Calculations on La2Pt2O7 (Fd-3m) (ion: O, by: vacancy, directions: 1) with a search for hops corrected in HSE06 (with a learned potential, which alone relaxed some or all structures) (remark: here with no correction for the supercell's size) yield an O vacancy migration barrier along the lowest-energy path (HSE06) of 1.24 eV.
With a search for hops corrected in HSE06 (with a learned potential, which alone relaxed some or all structures), we obtain for Ni₃CoO₄ (Pm3̄m) (ion: O, by: vacancy, directions: 1) (remark: here with no correction for the supercell's size) an O vacancy migration barrier along the lowest-energy path (HSE06) of 2.24 eV.
With a search for hops corrected in HSE06 (with a learned potential, which alone relaxed some or all structures), we obtain for MgVO₂ (R3̄m) (ion: O, by: vacancy, directions: 1) an O vacancy migration barrier along the lowest-energy path (HSE06) of 3.11 eV.
With a search for hops corrected in HSE06 (with a learned potential, which alone relaxed some or all structures), we obtain for NaLaTa₂O₇ (Imma) (ion: O, by: vacancy, directions: 1) an O vacancy migration barrier along the lowest-energy path (HSE06) of 2.91 eV.
With a search for hops corrected in HSE06 (with a learned potential, which alone relaxed some or all structures), we obtain for Cr₂WO₆ (P3̄1m) (ion: O, by: vacancy, directions: 1) (remark: here with no correction for the supercell's size) an O vacancy migration barrier along the lowest-energy path (HSE06) of 1.84 eV.
With HSE06 (on a learned potential's structures, which DFT didn't relax again where its forces were small, with any size correction from that potential's own relaxations, and in HSE06's lattice), we obtain for orthorhombic bismuth chromite (remark: here with no correction for the supercell's size) an O vacancy migration barrier along the lowest-energy path (HSE06) of 0.70 eV.
Calculations on LaLuTiO₅ (Pnma) with HSE06 (on a learned potential's structures, which DFT didn't relax again where its forces were small, with any size correction from that potential's own relaxations, and in HSE06's lattice) (remark: here with no correction for the supercell's size) yield an O vacancy migration barrier along the lowest-energy path (HSE06) of 0.34 eV.
With HSE06 (on a learned potential's structures, which DFT didn't relax again where its forces were small, with any size correction from that potential's own relaxations, and in HSE06's lattice), we obtain for Li₄ZnWO₆ (C2/m) (ion: O, by: vacancy, directions: 1) (remark: here with no correction for the supercell's size) an O vacancy migration barrier along the lowest-energy path (HSE06) of 2.23 eV.
With a search for hops corrected in HSE06 (with a learned potential, which alone relaxed some or all structures), we obtain for layered lithium chromium oxide (R3̄m) (ion: O, by: vacancy, directions: 1) (remark: here with no correction for the supercell's size) an O vacancy migration barrier along the lowest-energy path (HSE06) of 1.96 eV.
Calculations on Mg₃CoO₄ (Pm3̄m) (ion: O, by: vacancy, directions: 1) with a search for hops corrected in HSE06 (with a learned potential, which alone relaxed some or all structures) (remark: here with no correction for the supercell's size) yield an O vacancy migration barrier along the lowest-energy path (HSE06) of 2.13 eV.
With HSE06 (on a learned potential's structures, which DFT didn't relax again where its forces were small, with any size correction from that potential's own relaxations, and in HSE06's lattice), we obtain for CeMn₂Hf₂O₈ (C2/m) (ion: O, by: vacancy, directions: 1) (remark: here with no correction for the supercell's size) an O vacancy migration barrier along the lowest-energy path (HSE06) of 0.33 eV.
Calculations on quadruple perovskite strontium copper titanate with HSE06 (on a learned potential's structures, which DFT didn't relax again where its forces were small, with any size correction from that potential's own relaxations, and in HSE06's lattice) (remark: here with no correction for the supercell's size) yield an O vacancy migration barrier along the lowest-energy path (HSE06) of 0.71 eV.
Calculations on BiRhTeO₆ (P3̄1c) (ion: O, by: vacancy, directions: 1) with a search for hops corrected in HSE06 (with a learned potential, which alone relaxed some or all structures) (remark: here with no correction for the supercell's size) yield an O vacancy migration barrier along the lowest-energy path (HSE06) of 1.87 eV.
Calculations on MgNiO₂ (R3̄m) (ion: O, by: vacancy, directions: 1) with HSE06 (on a learned potential's structures, which DFT didn't relax again where its forces were small, with any size correction from that potential's own relaxations, and in HSE06's lattice) (remark: here with no correction for the supercell's size) yield an O vacancy migration barrier along the lowest-energy path (HSE06) of 1.95 eV.
With a search for hops corrected in HSE06 (with a learned potential, which alone relaxed some or all structures), we obtain for cubic Zn₂Ti₃O₈ (ion: O, by: vacancy, directions: 1) (remark: here with no correction for the supercell's size) an O vacancy migration barrier along the lowest-energy path (HSE06) of 0.84 eV.
Calculations on orthorhombic calcium titanate (ion: O, by: vacancy, directions: 1) with a search for hops corrected in HSE06 (with a learned potential, which alone relaxed some or all structures) (remark: here with no correction for the supercell's size) yield an O vacancy migration barrier along the lowest-energy path (HSE06) of 0.32 eV.
With a search for hops corrected in HSE06 (with a learned potential, which alone relaxed some or all structures), we obtain for orthorhombic lanthanum indate (Pnma) (ion: O, by: vacancy, directions: 1) (remark: here with no correction for the supercell's size) an O vacancy migration barrier along the lowest-energy path (HSE06) of 0.46 eV.
With HSE06 (on a learned potential's structures, which DFT didn't relax again where its forces were small, with any size correction from that potential's own relaxations, and in HSE06's lattice), we obtain for La₃Sc₂Al₃O₁₂ (Ia3̄d) (ion: O, by: vacancy, directions: 1) (remark: here with no correction for the supercell's size) an O vacancy migration barrier along the lowest-energy path (HSE06) of 1.24 eV.
Calculations on ordered W₀.₅Mo₀.₅O₃ (P2₁/c) with a search for hops corrected in HSE06 (with a learned potential, which alone relaxed some or all structures) (remark: here with no correction for the supercell's size) yield an O vacancy migration barrier along the lowest-energy path (HSE06) of 0.63 eV.
With HSE06 (on a learned potential's structures, which DFT didn't relax again where its forces were small, with any size correction from that potential's own relaxations, and in HSE06's lattice), we obtain for wulfenite (lead molybdate) (ion: O, by: vacancy, directions: 1) (remark: here with no correction for the supercell's size) an O vacancy migration barrier along the lowest-energy path (HSE06) of 0.65 eV.
Calculations on SrIr₂O₆ (P3̄1m) with a search for hops corrected in HSE06 (with a learned potential, which alone relaxed some or all structures) yield an O vacancy migration barrier along the lowest-energy path (HSE06) of 1.32 eV.
With HSE06 (on a learned potential's structures, which DFT didn't relax again where its forces were small, with any size correction from that potential's own relaxations, and in HSE06's lattice), we obtain for CuMg2O3 (C2/m) an O vacancy migration barrier along the lowest-energy path (HSE06) of 1.72 eV.
With a search for hops corrected in HSE06 (with a learned potential, which alone relaxed some or all structures), we obtain for ScCrO3 (Pnma) (ion: O, by: vacancy, directions: 1) (remark: here with no correction for the supercell's size) an O vacancy migration barrier along the lowest-energy path (HSE06) of 0.87 eV.
Calculations on rhombohedral LaCuO₃ (ion: O, by: vacancy, directions: 1) with a search for hops corrected in HSE06 (with a learned potential, which alone relaxed some or all structures) yield an O vacancy migration barrier along the lowest-energy path (HSE06) of 0.68 eV.
Calculations on YScTiO₅ (Pnma) (ion: O, by: vacancy, directions: 1) with HSE06 (on a learned potential's structures, which DFT didn't relax again where its forces were small, with any size correction from that potential's own relaxations, and in HSE06's lattice) (remark: here with no correction for the supercell's size) yield an O vacancy migration barrier along the lowest-energy path (HSE06) of 0.35 eV.
Calculations on LaAgTa2O7 (Imma) (ion: O, by: vacancy, directions: 1) with a search for hops corrected in HSE06 (with a learned potential, which alone relaxed some or all structures) (remark: here with no correction for the supercell's size) yield an O vacancy migration barrier along the lowest-energy path (HSE06) of 2.46 eV.
With a search for hops corrected in HSE06 (with a learned potential, which alone relaxed some or all structures), we obtain for Ti₃SnO₈ (Pmma) (ion: O, by: vacancy, directions: 1) (remark: here with no correction for the supercell's size) an O vacancy migration barrier along the lowest-energy path (HSE06) of 0.05 eV.
Calculations on ilmenite-type cobalt titanate with a search for hops corrected in HSE06 (with a learned potential, which alone relaxed some or all structures) yield an O vacancy migration barrier along the lowest-energy path (HSE06) of 0.82 eV.